First-principles data

When a Ga atom (bonded to 4 O; 3.62 Å from the defect) at interstitial H (charge -1; as H on metal; nearest metals Zn at 1.7 Å, Ga at 1.7 Å, Zn at 2.7 Å, Zn at 3.0 Å and Zn at 3.1 Å) in amorphous oxide of Ga and Zn in the atomic ratio 1:2 is calculated with HSE06 on r2SCAN geometries (remark: such values missed their lab check; a learned potential made the glass; usually not the lowest form at this charge), the ⁷¹Ga quadrupolar coupling constant C_Q is 15.0 MHz.
We ran HSE06 on r2SCAN geometries on a Ga atom (bonded to 5 O and 1 H; to 5 O without the defect; 2.02 Å from the defect) at interstitial H (charge -1; as H on metal; nearest metals Ga at 1.6 Å, Ga at 2.0 Å, Ga at 2.7 Å, Ga at 2.9 Å and Ga at 2.9 Å) in amorphous-phase Ga₂O₃ (remark: such values missed their lab check; a learned potential made the glass; usually not the lowest form at this charge) and found that its ⁷¹Ga quadrupolar coupling constant C_Q is 16.1 MHz.
We ran r²SCAN on a Ga atom (bonded to 4 O at 1.82 to 1.89 Å) (the lower in coupling of 2 such) in amorphous mixed oxide of indium, gallium and zinc in the atomic proportions 1:3:6 (quenched, defect-free, sample ID 7) (remark: such values missed their lab check; a learned potential made the glass) and found that its ⁷¹Ga quadrupolar coupling constant C_Q is 13.0 MHz and its quadrupole asymmetry parameter η is 0.37.
We ran LAK on r2SCAN geometries on a Ga atom (with a share of the trapped electrons; neighbours O at 1.87, 1.88 and 1.98 Å; nearest metal In at 2.64 Å; 1.83 Å from the defect) at an O vacancy (charge 0; the missing O was bonded to 2 In, 1 Ga and 1 Zn; nearest metals In at 1.7 Å, Ga at 1.8 Å, In at 2.7 Å, Zn at 2.7 Å and Ga at 3.6 Å) in amorphous mixed oxide of indium, gallium and zinc in the atomic proportions 3:1:2 (remark: such values missed their lab check; a learned potential made the glass) and found that its ⁷¹Ga quadrupolar coupling constant C_Q is -22.1 MHz and its quadrupole asymmetry parameter η is 0.45.
We ran HSE06 on r2SCAN geometries on a Ga atom (bonded to 4 O at 1.80 to 1.86 Å) in amorphous Ga-Zn oxide (Ga:Zn = 1:1) (defect-free, quenched sample 6) (remark: such values missed their lab check; a learned potential made the glass) and found that its ⁷¹Ga quadrupolar coupling constant C_Q is -11.1 MHz.
When a Ga atom (bonded to 4 O at 1.84 to 1.88 Å) (the higher in coupling of 2 such) in amorphous oxide of In and Ga in the atomic ratio 1:5 (quenched, defect-free, sample ID 8) is calculated with HSE06 on r2SCAN geometries (remark: such values missed their lab check; a learned potential made the glass), the ⁷¹Ga quadrupolar coupling constant C_Q is 11.3 MHz.
When a Ga atom (neighbours O at 1.81, 1.84, 1.84 and 1.94 Å; nearest metal Ga at 2.71 Å; 2.72 Å from the defect) at an O vacancy (charge +2; the missing O was bonded to 2 Ga and 1 Zn; nearest metals Zn at 2.2 Å, In at 2.5 Å, Ga at 2.7 Å, Ga at 3.0 Å and Zn at 3.2 Å) in amorphous In-Ga-Zn oxide (In:Ga:Zn = 2:3:1) is calculated with r²SCAN (remark: such values missed their lab check; a learned potential made the glass), the ⁷¹Ga quadrupolar coupling constant C_Q is 21.2 MHz and the quadrupole asymmetry parameter η is 0.03.
When a Ga atom (bonded to 4 O; 3.18 Å from the defect) at an O vacancy with one H 3.4 Å away (charge -1; as H on metal; the missing O was bonded to 2 Ga and 2 Zn; the metals nearest to the vacant site are Zn at 1.3 Å, Zn at 1.6 Å, Ga at 2.3 Å, In at 2.8 Å and Ga at 3.2 Å) in InGaZnO₄ quenched into the amorphous state at 3 K ps⁻¹ is calculated with HSE06 on r2SCAN geometries (remark: such values missed their lab check; a learned potential made the glass; it may ionize in a larger cell; metals trap two of the electrons, and in HSE06 such forms are almost never as stable as charge +1), the ⁷¹Ga quadrupolar coupling constant C_Q is 21.8 MHz.
When a Ga atom (bonded to 4 O at 1.80 to 1.89 Å) in amorphous oxide of Ga and Zn in the atomic ratio 2:1 (quenched, defect-free, sample ID 6) is calculated with HSE06 on r2SCAN geometries (remark: such values missed their lab check; a learned potential made the glass), the ⁷¹Ga quadrupolar coupling constant C_Q is 22.9 MHz.
When a Ga atom (with a share of the trapped electrons; neighbours O at 1.90, 1.91, 1.94 and 2.24 Å; nearest metal Ga at 2.76 Å; 1.72 Å from the defect) at an O vacancy with one H 2.4 Å away (charge -1; as H on metal; the missing O was bonded to 3 Ga; the metals nearest to the vacant site are Ga at 1.5 Å, Ga at 1.7 Å, Ga at 2.1 Å, Ga at 3.1 Å and Zn at 3.4 Å) in amorphous oxide of Ga and Zn in the atomic ratio 5:1 is calculated with HSE06 on r2SCAN geometries (remark: such values missed their lab check; a learned potential made the glass; metals trap two of the electrons; the sign means little, as η is near 1), the ⁷¹Ga quadrupolar coupling constant C_Q is -18.4 MHz and the quadrupole asymmetry parameter η is 0.99.
When a Ga atom (bonded to 4 O; 3.15 Å from the defect) at interstitial H (charge -1; as H on metal; nearest metals Zn at 1.6 Å, Zn at 1.8 Å, Zn at 2.7 Å, Zn at 3.0 Å and Ga at 3.1 Å) in amorphous mixed oxide of indium, gallium and zinc in the atomic proportions 1:1:4 is calculated with HSE06 on r2SCAN geometries (remark: such values missed their lab check; a learned potential made the glass; usually not the lowest form at this charge), the ⁷¹Ga quadrupolar coupling constant C_Q is -11.1 MHz.
We ran HSE06 on r2SCAN geometries on a Ga atom (bonded to 4 O at 1.83 to 1.88 Å) in amorphous mixed oxide of indium, gallium and zinc in the atomic proportions 1:2:1 (quenched, defect-free, sample ID 5) (remark: such values missed their lab check; a learned potential made the glass) and found that its ⁷¹Ga quadrupolar coupling constant C_Q is 18.0 MHz.
We ran LAK on r2SCAN geometries on a Ga atom (bonded to 4 O; 2.37 Å from the defect) at interstitial H (charge -1; as a hydroxyl; nearest metals Ga at 2.4 Å, Ga at 2.5 Å, Ga at 2.6 Å, Ga at 3.0 Å and In at 3.1 Å) in amorphous In-Ga-Zn oxide (In:Ga:Zn = 1:4:1) (remark: such values missed their lab check; a learned potential made the glass; metals trap two of the electrons, and in HSE06 such forms are almost never as stable as charge +1) and found that its ⁷¹Ga quadrupolar coupling constant C_Q is 9.0 MHz.
When a Ga atom (bonded to 4 O; 3.66 Å from the defect) at an O vacancy (charge +2; the missing O was bonded to 3 Ga; nearest metals Ga at 2.2 Å, Ga at 2.6 Å, Ga at 2.6 Å, Ga at 3.1 Å and Ga at 3.2 Å) in amorphous In-Ga oxide (In:Ga = 1:2) is calculated with LAK on r2SCAN geometries (remark: such values missed their lab check; a learned potential made the glass; includes a lasting rearrangement of the glass), the ⁷¹Ga quadrupolar coupling constant C_Q is 33.1 MHz.
When a Ga atom (bonded to 5 O; 3.46 Å from the defect) at interstitial H (charge -1; as H on metal; nearest metals Zn at 1.6 Å, In at 2.0 Å, In at 2.7 Å, Ga at 3.1 Å and In at 3.4 Å) in amorphous mixed oxide of indium, gallium and zinc in the atomic proportions 3:1:1 is calculated with r²SCAN (remark: such values missed their lab check; a learned potential made the glass; usually not the lowest form at this charge), the ⁷¹Ga quadrupolar coupling constant C_Q is -10.6 MHz and the quadrupole asymmetry parameter η is 0.78.
When a Ga atom (bonded to 5 O; 3.41 Å from the defect) at an O vacancy (charge +2; the missing O was bonded to 1 In and 2 Ga; nearest metals In at 1.9 Å, Ga at 2.2 Å, Ga at 2.7 Å, Ga at 3.4 Å and Ga at 3.5 Å) in amorphous mixed oxide of indium, gallium and zinc in the atomic proportions 3:2:1 is calculated with LAK on r2SCAN geometries (remark: such values missed their lab check; a learned potential made the glass; includes a lasting rearrangement of the glass), the ⁷¹Ga quadrupolar coupling constant C_Q is -19.3 MHz.
We ran r²SCAN on a Ga atom (bonded to 4 O; 3.66 Å from the defect) at an O vacancy (charge 0; the missing O was bonded to 3 Ga; nearest metals Ga at 1.6 Å, Ga at 2.5 Å, Zn at 2.6 Å, Ga at 2.6 Å and Ga at 3.3 Å) in amorphous mixed oxide of indium, gallium and zinc in the atomic proportions 1:3:2 (remark: such values missed their lab check; a learned potential made the glass) and found that its ⁷¹Ga quadrupolar coupling constant C_Q is 9.1 MHz and its quadrupole asymmetry parameter η is 0.15.
When a Ga atom (bonded to 4 O at 1.79 to 1.89 Å) in amorphous mixed oxide of indium, gallium and zinc in the atomic proportions 2:1:3 (quenched, defect-free, sample ID 7) is calculated with r²SCAN (remark: such values missed their lab check; a learned potential made the glass), the ⁷¹Ga quadrupolar coupling constant C_Q is 17.2 MHz and the quadrupole asymmetry parameter η is 0.86.
When a Ga atom (bonded to 4 O at 1.82 to 1.88 Å) in amorphous In-Ga-Zn oxide (In:Ga:Zn = 10:1:1) (defect-free, quenched sample 6) is calculated with r²SCAN (remark: such values missed their lab check; a learned potential made the glass), the ⁷¹Ga quadrupolar coupling constant C_Q is 12.2 MHz and the quadrupole asymmetry parameter η is 0.68.
We ran r²SCAN on a Ga atom (bonded to 5 O; 2.62 Å from the defect) at interstitial H (charge -1; as a hydroxyl; nearest metals In at 2.4 Å, Ga at 2.6 Å, In at 2.8 Å, Ga at 3.1 Å and Ga at 3.3 Å) in amorphous oxide of In and Ga in the atomic ratio 1:1 (remark: such values missed their lab check; a learned potential made the glass; metals trap two of the electrons, and in HSE06 such forms are almost never as stable as charge +1) and found that its ⁷¹Ga quadrupolar coupling constant C_Q is 27.9 MHz and its quadrupole asymmetry parameter η is 0.68.
When a Ga atom (bonded to 5 O at 1.88 to 2.16 Å) in amorphous mixed oxide of indium, gallium and zinc in the atomic proportions 2:1:1 (quenched, defect-free, sample ID 8) is calculated with r²SCAN (remark: such values missed their lab check; a learned potential made the glass), the ⁷¹Ga quadrupolar coupling constant C_Q is 11.2 MHz and the quadrupole asymmetry parameter η is 0.36.
We ran r²SCAN on a Ga atom (bonded to 5 O at 1.86 to 2.35 Å) in amorphous oxide of In and Ga in the atomic ratio 2:1 (quenched, defect-free, sample ID 7) (remark: such values missed their lab check; a learned potential made the glass) and found that its ⁷¹Ga quadrupolar coupling constant C_Q is 19.5 MHz and its quadrupole asymmetry parameter η is 0.87.
We ran LAK on r2SCAN geometries on a Ga atom (bonded to 4 O; 2.45 Å from the defect) at interstitial H (charge +1; as a hydroxyl; nearest metals Ga at 2.5 Å, In at 2.5 Å, In at 2.6 Å, In at 2.6 Å and In at 3.1 Å) in amorphous oxide of In and Ga in the atomic ratio 3:1 (remark: such values missed their lab check; a learned potential made the glass) and found that its ⁷¹Ga quadrupolar coupling constant C_Q is 22.3 MHz.